First-principles data

1. single ZrSe2 sheet on a polar monolayer Ga2Se3 substrate of the α-In2Se3 structure type, 1×1 ZrSe2 on the octahedral side of a 1×1 polar layer, the latter strained to match with its dipole pointing away from the interface: rev-vdW-DF2 with spin-orbit coupling (remark: not checked against measurements) valence band edge of ZrSe2 relative to the vacuum below the polar layer -4.492 eV, conduction band offset (ZrSe2's edge minus the polar layer's) -0.343 eV, conduction band edge of ZrSe2 relative to the vacuum below the polar layer -4.276 eV